Relaxed structures from a DFT study of an O vacancy near the interface of amorphous La2O3 on amorphous SiO2

They can include metastable forms and reference structures, such as a clean host or a free molecule. Learned potentials proposed many of the starting structures, and made any amorphous part.

A periodic cell (La36O123Si35, charge +1, net moment 1 μB), relaxed in r2SCAN:
194
Lattice="11 0 0 0 11 0 0 0 26.0342" pbc="T T T"
O 4.563 5.75 0.012
Si 1.34 3.885 0.061
La 4.894 10.43 0.056
O 5.724 8.081 0.262
O 0.923 8.182 0.366
La 1.33 0.863 0.467
O 7.404 10.822 0.582
La 8.692 2.967 0.734
O 9.969 0.417 0.805
O 2.713 3.347 0.82
O 0.095 3.299 0.918
La 10.304 6.422 0.879
O 3.012 10.456 1.091
La 2.791 6.974 1.368
O 6.085 3.218 1.53
O 8.744 4.972 2.15
La 7.246 8.938 2.422
O 5.382 10.512 2.442
O 0.864 6.046 2.588
O 9.529 8.308 2.597
O 8.612 2.02 2.822
La 6.448 5.243 2.805
O 4.087 5.686 2.927
O 1.31 0.941 2.95
La 10.05 0.014 3.274
La 2.729 3.76 3.299
La 6.374 1.468 3.424
O 2.68 8.249 3.381
La 3.126 10.575 3.47
O 6.4 7.448 4.008
O 4.115 2.201 4.104
La 9.693 3.878 4.125
La 0.224 7.562 4.198
O 7.905 10.273 4.327
O 6.993 3.955 4.575
O 1.026 3.598 4.873
La 4.017 7.111 4.938
O 0.367 9.849 4.92
O 10.095 1.639 5.037
O 3.606 4.893 5.623
O 10.044 5.721 5.613
O 6.238 1.288 5.819
La 1.214 1.457 5.789
La 7.416 8.515 6.019
O 3.05 10.65 5.955
O 1.826 7.324 6.108
La 5.327 3.409 6.169
La 8.444 0.991 6.468
La 1.454 5.071 6.743
O 5.266 8.14 6.837
La 1.36 9.411 7.056
O 8.719 3.052 7.646
O 7.404 10.253 7.633
La 4.901 10.592 7.597
O 10.576 0.121 7.724
La 8.837 5.558 7.705
O 8.886 7.872 7.724
O 1.499 2.732 7.753
O 6.303 4.942 8.075
O 5.032 2.011 8.344
O 10.924 5.171 8.593
O 2.813 10.079 8.671
O 2.927 5.376 8.853
La 4.871 6.746 8.965
La 9.31 9.736 9.104
La 10.563 2.762 9.225
La 7.009 2.983 9.304
La 3.165 2.932 9.404
O 5.186 9.077 9.772
O 8.816 1.304 10.066
O 8.653 4.479 10.213
La 1.165 6.07 10.4
O 0.081 8.426 10.466
O 1.178 3.658 10.764
La 2.998 9.848 10.847
O 2.683 1.229 11.013
O 6.219 6.49 11.081
O 3.219 7.29 11.145
O 8.527 9.766 11.409
O 4.214 3.834 11.577
La 6.405 8.776 11.624
O 6.689 2.624 11.72
La 7.996 5.339 12.113
La 8.417 0.961 12.191
O 5.147 10.7 12.312
Si 5.427 3.264 12.508
La 1.996 2.581 12.617
O 10.667 6.199 12.627
La 10.336 8.68 12.614
La 4.207 6.127 12.807
O 10.778 1.685 12.922
O 1.573 9.734 12.976
O 6.001 4.538 13.318
O 1.951 5.026 13.283
O 8.192 7.566 13.342
O 4.687 2.127 13.446
Si 4.893 0.513 13.661
Si 0.563 5.619 13.843
O 5.679 7.752 13.846
O 9.625 10.654 13.974
Si 10.597 0.87 14.334
O 3.496 0.077 14.35
Si 2.095 10.258 14.395
O 6.217 0.374 14.623
Si 7.128 7.748 14.566
O 10.692 4.495 14.68
Si 9.414 3.497 14.784
O 0.894 6.853 14.907
O 1.03 0.384 14.967
O 9.87 2.024 15.296
O 3.474 6.451 15.418
O 2.356 8.978 15.366
O 7.387 9.14 15.371
O 8.168 4.079 15.639
O 7.376 6.583 15.676
Si 2.154 7.431 15.752
Si 6.741 10.507 15.905
O 5.563 4.795 16.184
Si 7.157 5.152 16.358
Si 4.161 5.476 16.592
O 7.842 0.34 16.746
O 5.451 10.229 16.846
O 3.028 4.368 16.925
O 2.032 7.392 17.366
O 0.932 2.92 17.737
O 7.564 5.152 17.935
O 4.422 6.449 17.856
Si 8.284 1.143 18.072
O 9.891 1.339 18.149
O 7.556 2.588 18.147
Si 2.341 3.583 18.169
Si 3.286 7.479 18.416
Si 5.172 9.916 18.405
O 3.889 8.955 18.513
O 3.388 2.437 18.603
Si 10.735 2.573 18.781
O 9.726 3.845 18.913
Si 8.103 3.939 18.872
O 6.514 9.21 19.022
O 4.82 0.287 19.193
O 7.844 0.393 19.424
O 1.936 4.586 19.384
Si 3.748 1.352 19.748
O 2.827 6.985 19.855
Si 7.573 9.934 20.026
O 2.414 0.571 20.23
O 0.36 2.21 20.237
O 9.016 9.222 20.254
O 7.562 4.051 20.388
Si 2.488 5.566 20.545
O 4.384 2.197 20.98
Si 1.095 1.019 21.075
O 3.831 4.852 21.084
O 0.033 10.815 21.149
O 0.307 8.22 21.23
Si 10.237 9.427 21.33
O 6.759 10.099 21.404
O 1.467 5.945 21.754
Si 4.373 3.553 21.86
Si 7.425 3.808 21.977
Si 1.31 7.493 22.279
O 2.837 8.1 22.277
O 5.854 3.865 22.387
O 1.633 1.524 22.517
O 7.99 2.349 22.451
O 8.146 4.991 22.788
O 9.531 9.435 22.774
Si 6.278 10.071 22.912
O 3.466 3.341 23.189
O 4.728 9.681 23.16
Si 3.849 8.348 23.493
O 6.372 0.538 23.586
Si 2.44 2.181 23.766
O 4.888 7.166 23.833
O 0.796 7.765 23.786
O 7.156 9.01 23.754
Si 7.557 1.638 23.857
Si 8.742 8.695 23.948
O 8.989 7.118 24.002
Si 8.314 5.655 24.253
O 8.796 0.841 24.557
O 1.331 2.957 24.687
O 3.365 1.328 24.784
O 0.961 10.33 24.765
O 6.995 2.709 24.895
O 3.024 8.632 24.875
O 6.873 5.93 24.985
Si 1.319 8.812 24.98
O 9.228 4.869 25.279
Si 5.535 6.806 25.308
O 9.168 9.29 25.39
La 4.867 3.471 25.683
O 1.357 5.462 25.905
Si 8.835 10.824 25.874

A periodic cell (La36O123Si35), relaxed in r2SCAN:
194
Lattice="11 0 0 0 11 0 0 0 26.0342" pbc="T T T"
Si 1.346 3.889 0.073
La 4.892 10.442 0.062
O 5.714 8.09 0.262
O 0.928 8.192 0.343
La 1.324 0.859 0.474
O 7.395 10.832 0.574
O 9.959 0.426 0.813
La 8.694 2.982 0.761
O 2.716 3.349 0.835
O 0.099 3.289 0.915
La 10.305 6.443 0.898
O 3.007 10.444 1.092
La 2.791 7.014 1.385
O 6.088 3.259 1.538
O 8.76 4.982 2.173
O 5.379 10.545 2.44
La 7.242 8.972 2.458
O 0.874 6.084 2.594
O 9.521 8.308 2.59
O 8.599 2.036 2.84
La 6.455 5.295 2.809
O 1.284 0.916 2.938
O 4.093 5.72 2.924
La 10.042 0.03 3.29
La 2.73 3.8 3.324
La 6.352 1.515 3.44
O 2.689 8.277 3.397
La 3.133 10.606 3.483
O 6.395 7.477 4.025
O 4.061 2.172 4.084
La 9.664 3.901 4.18
La 0.207 7.572 4.227
O 7.896 10.28 4.348
O 6.969 4.008 4.567
O 1.012 3.629 4.879
O 0.315 9.845 4.949
O 10.099 1.654 5.042
La 4.013 7.142 4.961
O 3.602 4.907 5.607
O 10.018 5.763 5.628
O 6.271 1.375 5.797
La 1.221 1.476 5.798
O 3.021 10.652 5.961
O 1.821 7.341 6.117
La 7.42 8.529 6.065
La 5.343 3.466 6.217
La 8.447 1.006 6.481
La 1.46 5.089 6.776
O 5.264 8.169 6.847
La 1.332 9.425 7.085
O 8.724 3.081 7.623
O 7.393 10.283 7.644
O 10.59 0.185 7.742
O 1.512 2.75 7.736
La 4.877 10.576 7.657
La 8.828 5.588 7.768
O 8.89 7.908 7.777
O 6.299 4.951 8.069
O 5.035 2.021 8.337
O 10.926 5.195 8.609
O 2.793 10.094 8.672
O 2.924 5.364 8.853
La 4.854 6.768 9.029
La 10.57 2.758 9.204
La 9.319 9.793 9.157
La 7.019 2.974 9.321
La 3.162 2.907 9.425
O 5.169 9.111 9.773
O 8.842 1.341 10.071
O 8.61 4.509 10.206
La 1.181 6.061 10.447
O 0.142 8.546 10.475
O 1.146 3.652 10.753
La 2.892 9.835 10.878
O 2.64 1.231 11.009
O 6.166 6.545 11.104
O 3.215 7.281 11.1
O 8.511 9.808 11.416
O 4.193 3.819 11.55
O 6.596 2.491 11.667
La 6.383 8.831 11.655
La 8.04 5.344 12.168
La 8.494 1.071 12.253
O 4.927 10.599 12.374
Si 5.397 3.214 12.474
La 1.954 2.603 12.632
O 10.649 6.25 12.615
La 10.315 8.726 12.637
La 4.239 6.121 12.786
O 10.922 1.453 12.924
O 1.584 9.692 13.046
O 1.951 5.096 13.159
O 5.998 4.489 13.26
O 8.18 7.597 13.346
O 4.626 2.103 13.428
Si 4.791 0.489 13.69
Si 0.553 5.601 13.807
O 5.673 7.747 13.864
O 9.553 10.622 14.018
Si 10.588 0.795 14.399
O 3.412 0.141 14.467
Si 9.342 3.463 14.503
Si 2.076 10.207 14.481
O 6.16 0.337 14.59
O 10.757 4.413 14.574
Si 7.123 7.748 14.58
O 0.918 6.811 14.902
O 0.937 0.2 15.126
O 9.889 2.032 15.217
O 3.506 6.37 15.407
O 2.446 8.901 15.384
O 7.366 9.134 15.401
O 8.271 4.092 15.642
O 7.385 6.578 15.672
Si 2.189 7.355 15.741
Si 6.725 10.518 15.888
O 5.628 4.751 16.172
Si 7.237 5.116 16.328
Si 4.226 5.421 16.582
O 7.829 0.381 16.696
O 3.097 4.312 16.938
O 5.458 10.259 16.866
O 2.064 7.312 17.36
O 0.97 2.893 17.732
O 4.47 6.413 17.84
O 7.593 5.161 17.931
Si 8.291 1.156 18.029
O 9.899 1.336 18.122
O 7.565 2.595 18.162
Si 2.374 3.552 18.17
Si 3.325 7.432 18.392
Si 5.179 9.893 18.409
O 3.905 8.919 18.484
O 3.407 2.403 18.635
Si 10.751 2.562 18.753
O 9.755 3.838 18.909
Si 8.133 3.95 18.859
O 6.516 9.181 19.034
O 4.82 0.24 19.237
O 7.853 0.37 19.366
O 1.959 4.567 19.374
Si 3.758 1.318 19.778
O 2.878 6.958 19.846
Si 7.587 9.931 20.005
O 0.368 2.192 20.218
O 9.029 9.219 20.245
O 2.42 0.545 20.26
O 7.605 4.067 20.388
Si 2.51 5.548 20.533
O 4.397 2.162 21.011
Si 1.095 1.019 21.08
O 3.84 4.822 21.088
O 0.318 8.22 21.213
O 0.032 10.816 21.17
Si 10.243 9.423 21.326
O 6.797 10.13 21.396
O 1.486 5.946 21.736
Si 4.391 3.531 21.869
Si 7.448 3.819 21.97
Si 1.327 7.494 22.258
O 2.849 8.109 22.253
O 5.874 3.861 22.374
O 1.631 1.545 22.519
O 8.013 2.365 22.461
O 8.149 5.003 22.799
O 9.537 9.417 22.77
Si 6.29 10.095 22.895
O 4.737 9.698 23.117
O 3.492 3.331 23.205
Si 3.859 8.371 23.469
O 6.375 0.559 23.576
O 7.157 9.032 23.749
Si 2.447 2.183 23.774
O 4.897 7.192 23.821
O 0.811 7.767 23.764
Si 7.561 1.656 23.862
O 8.976 7.127 24.024
Si 8.739 8.704 23.952
Si 8.304 5.662 24.268
O 8.798 0.851 24.558
O 1.345 2.97 24.692
O 0.952 10.339 24.749
O 3.361 1.318 24.791
O 3.03 8.663 24.846
O 6.994 2.718 24.905
O 6.855 5.931 24.99
Si 1.323 8.823 24.958
O 9.216 4.882 25.299
Si 5.52 6.82 25.303
O 9.168 9.305 25.388
La 4.865 3.491 25.702
O 1.356 5.466 25.924
Si 8.829 10.836 25.876
O 4.533 5.77 26.026

A periodic cell (La36O123Si35, charge +1, net moment 1 μB), relaxed in r2SCAN:
194
Lattice="11 0 0 0 11 0 0 0 26.0342" pbc="T T T"
La 4.874 10.441 0.049
Si 1.365 3.878 0.07
O 4.582 5.772 0.058
O 5.771 8.085 0.269
O 0.893 8.174 0.351
La 1.312 0.841 0.468
O 7.378 10.85 0.547
O 9.938 0.456 0.795
La 8.68 2.973 0.75
O 0.096 3.278 0.877
O 2.719 3.335 0.855
La 10.307 6.402 0.901
O 2.988 10.403 1.089
La 2.772 7.024 1.397
O 6.08 3.234 1.55
O 8.734 4.977 2.166
La 7.221 8.979 2.418
O 5.365 10.548 2.429
O 0.83 6.077 2.627
O 9.515 8.376 2.679
O 8.569 2.009 2.833
La 6.415 5.293 2.802
O 1.242 0.871 2.933
O 4.065 5.737 2.946
La 10.004 0.012 3.27
La 2.715 3.819 3.315
La 6.325 1.515 3.449
O 2.611 8.271 3.406
La 3.122 10.583 3.464
O 6.372 7.487 3.987
O 3.982 2.156 4.136
La 9.64 3.893 4.184
La 0.175 7.566 4.277
O 7.849 10.313 4.352
O 6.894 3.942 4.539
O 0.999 3.602 4.853
O 10.069 1.651 5.036
La 3.971 7.188 4.981
O 0.309 9.888 5.044
O 3.585 4.946 5.628
O 10.025 5.698 5.644
La 1.195 1.466 5.718
O 6.164 1.308 5.845
O 3.113 10.398 5.922
La 7.416 8.512 5.999
La 5.287 3.458 6.214
O 1.789 7.375 6.211
La 8.382 0.985 6.441
La 1.451 5.044 6.784
O 5.268 8.1 6.853
La 1.318 9.491 7.076
O 9.123 7.995 7.491
O 8.637 3.071 7.592
La 4.882 10.579 7.577
O 1.445 2.691 7.67
O 7.359 10.235 7.654
O 10.488 0.295 7.78
La 8.853 5.662 7.814
O 6.298 4.994 8.023
O 4.997 2.037 8.348
O 10.915 5.084 8.62
O 2.713 10.84 8.68
O 2.866 5.255 8.84
La 4.758 6.63 8.921
La 10.441 2.641 9.097
La 9.286 9.748 9.078
La 6.943 3.039 9.3
La 2.977 2.29 9.389
O 4.869 9.073 9.717
O 8.679 1.369 10.11
O 8.604 4.507 10.153
O 0.293 8.885 10.371
La 1.23 5.718 10.45
La 2.601 9.686 10.693
O 1.117 3.354 10.804
O 5.97 6.449 11.072
O 3.026 7.199 11.075
O 2.652 1.001 11.363
La 6.357 8.767 11.421
O 8.497 9.843 11.384
O 6.631 2.783 11.711
O 4.052 3.763 11.664
La 7.942 5.46 11.994
La 8.129 0.929 12.206
O 5.759 10.937 12.396
Si 5.36 3.336 12.541
La 10.271 8.697 12.48
La 2.09 2.59 12.727
O 10.595 6.203 12.717
La 4.156 6.199 12.774
O 1.527 9.598 12.973
O 1.895 5.044 13.24
O 8.142 7.677 13.222
O 5.898 4.637 13.323
O 4.74 2.162 13.54
O 10.091 2.413 13.537
Si 5.065 0.56 13.697
O 5.644 7.848 13.756
Si 0.562 5.673 13.897
O 9.698 10.84 13.927
O 3.621 10.932 14.114
Si 2.142 10.275 14.269
Si 10.528 1.027 14.549
Si 7.099 7.782 14.458
O 1.139 0.623 14.628
O 6.234 0.479 14.849
Si 9.732 3.364 14.933
O 10.792 4.569 14.868
O 0.968 6.922 14.905
O 8.238 3.968 15.236
O 3.524 6.499 15.424
O 7.409 6.497 15.439
O 2.329 9.101 15.4
O 7.384 9.116 15.354
O 10.095 2.017 15.819
Si 2.213 7.517 15.754
Si 6.789 10.466 15.993
O 5.623 4.763 16.126
Si 7.25 5.046 16.106
Si 4.223 5.461 16.554
O 7.964 0.188 16.852
O 3.094 4.333 16.887
O 5.497 10.154 16.91
O 2.099 7.442 17.366
O 7.774 5.024 17.657
O 1.065 2.761 17.765
O 4.467 6.403 17.847
O 7.689 2.519 18.09
Si 8.377 1.055 18.155
Si 2.43 3.542 18.151
O 9.981 1.197 18.354
Si 3.343 7.439 18.427
Si 5.23 9.861 18.469
O 3.523 2.453 18.631
O 3.956 8.901 18.595
Si 8.24 3.901 18.748
Si 10.846 2.493 18.815
O 9.861 3.79 18.805
O 6.586 9.159 19.053
O 4.873 0.242 19.233
O 1.95 4.57 19.318
O 7.814 0.395 19.507
Si 3.816 1.33 19.766
O 2.857 6.933 19.852
Si 7.609 9.907 20.071
O 2.454 0.575 20.213
O 0.443 2.241 20.308
O 7.714 4.091 20.275
O 9.078 9.248 20.263
Si 2.473 5.519 20.522
O 4.445 2.14 21.02
Si 1.168 1.02 21.111
O 3.781 4.769 21.081
O 0.347 8.232 21.228
O 0.093 10.829 21.208
Si 10.285 9.442 21.356
O 6.766 10.004 21.431
O 1.454 5.926 21.724
Si 4.435 3.525 21.85
Si 7.509 3.852 21.876
O 5.93 3.938 22.227
Si 1.333 7.473 22.269
O 2.866 8.064 22.28
O 8.023 2.39 22.405
O 1.748 1.509 22.54
O 8.2 5.022 22.742
O 9.543 9.424 22.783
Si 6.281 10.079 22.934
O 3.615 3.296 23.235
O 4.731 9.685 23.196
O 6.378 0.582 23.516
Si 3.86 8.338 23.507
Si 7.562 1.681 23.81
Si 2.531 2.172 23.797
O 0.808 7.741 23.772
O 7.164 9.052 23.81
O 4.904 7.165 23.852
O 8.976 7.132 24.034
Si 8.748 8.71 23.972
Si 8.321 5.65 24.236
O 8.785 0.865 24.527
O 1.416 2.982 24.676
O 0.966 10.317 24.748
O 3.409 1.305 24.84
O 6.991 2.744 24.854
O 3.019 8.612 24.881
O 6.866 5.896 24.959
Si 1.312 8.796 24.969
O 9.231 4.865 25.268
Si 5.556 6.805 25.325
O 9.185 9.322 25.401
La 4.879 3.493 25.713
O 1.374 5.46 25.947
Si 8.815 10.857 25.852

A periodic cell (La36O123Si35, charge -1, net moment 1 μB), relaxed in r2SCAN:
194
Lattice="11 0 0 0 11 0 0 0 26.0342" pbc="T T T"
Si 1.347 3.923 0.043
O 4.578 5.705 0.045
La 4.9 10.488 0.105
O 0.933 8.2 0.339
O 5.75 8.022 0.364
La 1.398 0.88 0.489
O 7.466 10.805 0.635
O 10.018 0.448 0.795
La 8.715 3.023 0.775
O 2.696 3.359 0.812
O 0.103 3.352 0.909
La 10.35 6.442 0.902
O 2.987 10.33 1.118
La 2.846 7.085 1.359
O 6.255 3.401 1.538
O 8.818 5.006 2.208
La 7.263 8.987 2.486
O 5.401 10.476 2.536
O 0.956 6.109 2.581
O 9.569 8.307 2.574
La 6.47 5.391 2.749
O 1.319 0.956 2.95
O 8.578 2.021 2.86
O 4.106 5.767 2.94
La 10.063 0.047 3.264
La 6.269 1.609 3.274
La 2.677 3.902 3.269
O 2.686 8.287 3.413
La 3.152 10.579 3.477
O 4.034 2.32 4.141
O 6.403 7.513 4.072
La 9.58 3.921 4.229
La 0.233 7.592 4.198
O 8.02 10.191 4.445
O 6.958 4.104 4.541
O 0.981 3.709 4.844
O 0.381 9.88 4.9
O 10.145 1.66 5.026
La 4.024 7.163 4.974
O 3.578 4.971 5.636
O 9.982 5.812 5.649
O 6.302 1.415 5.656
La 1.294 1.534 5.671
O 3.056 10.672 5.97
La 5.313 3.455 6.123
O 1.804 7.377 6.131
La 7.445 8.485 6.083
La 8.416 0.968 6.369
La 1.443 5.124 6.756
O 5.269 8.148 6.888
La 1.314 9.479 7.055
O 8.726 3.062 7.585
O 7.39 10.296 7.634
O 1.554 2.748 7.668
La 4.869 10.535 7.668
O 10.584 0.212 7.779
La 8.817 5.585 7.79
O 8.883 7.903 7.857
O 6.286 4.946 8.088
O 5.044 1.995 8.287
O 10.918 5.163 8.602
O 2.795 10.024 8.666
O 2.91 5.353 8.866
La 4.851 6.748 9.01
La 10.592 2.672 9.089
La 9.298 9.825 9.16
La 7.021 2.952 9.265
La 3.175 2.898 9.369
O 5.165 9.094 9.785
O 8.867 1.337 10.072
O 8.565 4.521 10.191
La 1.168 6.007 10.434
O 0.168 8.596 10.515
O 1.137 3.609 10.704
O 2.632 1.201 10.947
La 2.827 9.785 10.869
O 6.141 6.538 11.122
O 3.187 7.257 11.12
O 8.487 9.815 11.429
O 4.178 3.794 11.526
O 6.572 2.447 11.627
La 6.356 8.827 11.661
La 8.019 5.335 12.146
La 8.503 1.082 12.238
Si 5.384 3.179 12.439
O 4.854 10.542 12.406
La 1.952 2.57 12.569
O 10.635 6.238 12.604
La 10.302 8.726 12.637
La 4.231 6.093 12.771
O 10.926 1.446 12.949
O 1.558 9.71 13.068
O 5.99 4.446 13.235
O 1.925 5.06 13.151
O 8.169 7.583 13.35
O 4.609 2.075 13.398
Si 4.751 0.466 13.699
Si 0.535 5.589 13.798
O 5.659 7.712 13.878
O 9.529 10.629 14.027
Si 10.569 0.791 14.418
O 3.373 0.164 14.501
Si 9.325 3.463 14.508
Si 2.049 10.214 14.505
O 6.12 0.317 14.6
O 10.722 4.432 14.594
Si 7.113 7.731 14.582
O 0.913 6.81 14.883
O 0.898 0.179 15.169
O 9.875 2.036 15.228
O 3.49 6.364 15.399
O 2.438 8.899 15.391
O 7.35 9.122 15.398
O 8.248 4.076 15.652
O 7.385 6.572 15.687
Si 2.178 7.351 15.732
Si 6.705 10.502 15.887
O 5.611 4.751 16.159
Si 7.22 5.108 16.332
Si 4.213 5.424 16.574
O 7.808 0.377 16.684
O 3.088 4.317 16.943
O 5.454 10.232 16.884
O 2.051 7.303 17.352
O 0.958 2.904 17.71
O 4.463 6.42 17.828
O 7.557 5.144 17.939
Si 8.278 1.142 18.019
O 9.885 1.335 18.09
O 7.543 2.575 18.173
Si 2.364 3.546 18.167
Si 3.31 7.427 18.388
Si 5.169 9.879 18.428
O 3.886 8.914 18.496
O 3.392 2.384 18.612
Si 10.734 2.564 18.72
O 9.737 3.838 18.875
Si 8.113 3.935 18.861
O 6.497 9.165 19.07
O 4.809 0.233 19.242
O 7.864 0.339 19.35
O 1.958 4.545 19.387
Si 3.744 1.315 19.772
O 2.861 6.943 19.837
Si 7.587 9.916 20.022
O 0.345 2.192 20.183
O 2.402 0.548 20.25
O 9.025 9.19 20.251
O 7.612 4.051 20.396
Si 2.506 5.538 20.541
O 4.384 2.17 20.991
Si 1.069 1.027 21.056
O 3.845 4.827 21.091
O 0.011 10.819 21.131
O 0.347 8.232 21.213
Si 10.249 9.415 21.324
O 6.821 10.15 21.417
O 1.476 5.941 21.735
Si 4.387 3.528 21.872
Si 7.453 3.797 21.982
Si 1.343 7.493 22.268
O 2.885 8.058 22.273
O 5.876 3.836 22.366
O 1.577 1.58 22.486
O 8.022 2.339 22.454
O 8.154 4.983 22.805
O 9.55 9.43 22.767
Si 6.298 10.101 22.917
O 4.752 9.675 23.106
O 3.477 3.32 23.191
Si 3.883 8.352 23.5
O 6.366 0.57 23.593
Si 2.404 2.192 23.751
O 0.811 7.79 23.76
O 7.178 9.052 23.771
Si 7.583 1.643 23.872
O 4.918 7.188 23.896
O 8.991 7.13 23.965
Si 8.76 8.708 23.954
Si 8.329 5.668 24.265
O 8.803 0.806 24.55
O 3.285 1.282 24.741
O 1.318 3.001 24.665
O 3.024 8.665 24.847
O 0.953 10.357 24.755
O 7.061 2.735 24.9
O 6.907 5.95 25.009
Si 1.325 8.843 24.961
O 9.264 4.904 25.286
Si 5.548 6.775 25.372
O 9.208 9.291 25.391
La 4.879 3.338 25.753
O 1.385 5.5 25.893
Si 8.876 10.825 25.892

A periodic cell (La36O123Si35), relaxed in r2SCAN:
194
Lattice="11 0 0 0 11 0 0 0 26.0342" pbc="T T T"
Si 1.334 3.876 0.116
La 4.831 10.42 0.128
O 5.693 8.062 0.186
O 0.947 8.144 0.383
La 1.25 0.863 0.481
O 7.339 10.838 0.634
La 8.613 2.993 0.73
O 9.915 0.349 0.912
O 0.065 3.279 0.931
O 2.719 3.432 0.909
La 10.269 6.402 0.886
O 2.91 10.442 1.105
La 2.776 6.83 1.311
O 6.239 3.259 1.44
O 8.704 4.964 2.16
La 7.271 8.766 2.32
O 9.523 8.161 2.548
O 5.291 10.466 2.493
O 0.843 5.899 2.605
O 1.288 1.027 2.943
O 8.627 2.057 2.882
O 4.164 5.683 2.885
La 6.525 4.982 3.134
O 2.632 8.121 3.319
La 10.05 0.103 3.417
La 2.945 3.783 3.407
La 6.504 1.258 3.514
La 2.912 10.418 3.461
O 5.013 3.033 4.026
La 9.978 3.876 3.974
O 6.431 7.405 4.023
O 7.883 10.227 4.077
La 0.295 7.549 4.165
O 0.677 9.872 4.76
O 1.243 3.499 4.938
La 4.062 7.116 4.892
O 7.641 4.358 5.122
O 9.972 1.732 5.263
O 10.415 5.667 5.466
O 3.69 4.978 5.694
O 3.177 10.967 5.838
O 6.387 1.311 5.95
La 7.267 8.796 5.933
La 1.129 1.474 5.995
O 1.901 7.398 6.105
La 5.577 3.598 6.316
O 5.031 8.507 6.73
La 1.482 5.111 6.817
La 8.483 1.314 7.049
La 1.658 9.511 6.97
La 8.742 5.569 7.099
O 8.82 7.874 7.285
O 10.714 10.755 7.399
La 5 10.871 7.628
O 7.434 10.338 7.716
O 1.216 2.816 7.881
O 6.277 5.438 7.884
O 8.314 3.416 8.159
O 5.088 2.494 8.413
O 10.695 5.35 8.624
O 2.87 10.919 8.687
O 2.789 5.666 8.758
La 4.7 6.982 8.778
La 9.463 9.545 8.905
La 2.971 2.457 9.444
La 10.383 3.168 9.526
O 9.229 1.003 9.618
La 6.621 3.989 9.74
O 5.007 9.192 9.703
O 0.326 8.57 10.338
La 1.228 6.191 10.384
O 1.264 3.723 10.808
O 6.031 6.354 10.796
La 2.843 9.864 10.832
O 3.245 7.321 11.149
O 8.443 9.621 11.139
O 8.644 3.787 11.157
O 2.58 1.136 11.281
O 6.323 2.041 11.425
O 4.201 3.687 11.449
La 6.325 8.674 11.495
La 8.448 1.014 11.67
Si 5.352 2.934 12.346
O 4.874 10.391 12.432
La 10.249 8.762 12.482
La 4.307 5.963 12.615
O 10.785 6.36 12.607
O 10.723 1.663 12.683
La 1.884 2.638 12.743
O 6.157 4.178 13.019
La 8.414 5.043 12.963
O 1.495 9.626 12.956
O 2.014 5.073 13.291
O 8.245 7.515 13.34
O 4.528 1.978 13.397
Si 4.702 0.36 13.692
O 5.724 7.577 13.723
O 9.411 10.719 13.668
Si 0.596 5.629 13.817
Si 10.395 0.914 14.107
O 10.547 4.431 14.266
Si 1.914 10.21 14.387
O 3.305 0.044 14.459
Si 7.125 7.722 14.512
O 6.021 0.316 14.66
O 0.781 0.332 14.815
O 9.708 2.06 15.032
O 0.843 6.684 15.06
O 8.133 4.152 15.348
O 7.321 9.133 15.277
O 3.464 6.465 15.439
O 2.133 8.94 15.395
Si 9.838 3.599 15.718
O 7.37 6.592 15.659
Si 2.105 7.382 15.798
Si 6.692 10.485 15.874
O 5.565 4.804 16.114
Si 7.182 5.111 16.277
Si 4.17 5.476 16.579
O 7.846 0.308 16.665
O 5.493 10.15 16.911
O 3.062 4.347 16.963
O 2.053 7.36 17.422
O 1.047 2.788 17.844
O 7.631 5.074 17.848
O 4.46 6.428 17.859
Si 8.322 1.097 17.99
O 9.93 1.291 18.11
O 7.606 2.547 18.084
Si 2.41 3.554 18.224
Si 3.321 7.439 18.445
Si 5.196 9.865 18.464
O 3.902 8.922 18.569
O 3.512 2.465 18.684
Si 10.764 2.509 18.802
Si 8.147 3.885 18.839
O 9.753 3.761 19.048
O 6.513 9.147 19.121
O 4.854 0.249 19.236
O 7.865 0.343 19.334
O 1.954 4.561 19.419
Si 3.807 1.33 19.799
O 2.896 6.936 19.896
Si 7.59 9.941 20.045
O 2.453 0.571 20.256
O 0.339 2.123 20.284
O 7.533 4.01 20.34
O 9.024 9.229 20.308
Si 2.521 5.529 20.582
Si 1.133 0.981 21.119
O 4.441 2.127 21.064
O 3.844 4.783 21.122
O 0.118 10.738 21.223
O 0.241 8.136 21.27
Si 10.242 9.4 21.387
O 6.807 10.228 21.422
O 1.514 5.926 21.798
Si 4.415 3.506 21.907
Si 7.458 3.787 21.941
Si 1.299 7.472 22.302
O 2.779 8.18 22.251
O 8.026 2.329 22.441
O 5.898 3.856 22.393
O 1.675 1.504 22.561
O 8.193 4.977 22.739
O 9.534 9.45 22.833
Si 6.265 10.126 22.906
O 4.702 9.752 23.084
O 3.523 3.299 23.249
Si 3.823 8.427 23.44
O 6.373 0.567 23.629
O 4.865 7.238 23.731
O 7.12 9.027 23.724
Si 2.478 2.152 23.82
O 0.803 7.734 23.816
Si 7.573 1.657 23.864
O 8.941 7.128 24.003
Si 8.695 8.706 23.97
Si 8.277 5.65 24.214
O 8.781 0.864 24.638
O 1.373 2.928 24.748
O 7.012 2.77 24.849
O 3.021 8.691 24.843
O 0.887 10.305 24.8
O 3.378 1.292 24.852
O 6.797 5.906 24.867
Si 1.313 8.801 25.001
Si 5.482 6.815 25.201
O 9.164 4.885 25.279
O 9.071 9.283 25.436
La 4.906 3.5 25.715
O 1.298 5.441 25.884
O 4.455 5.765 25.865
Si 8.779 10.823 25.944
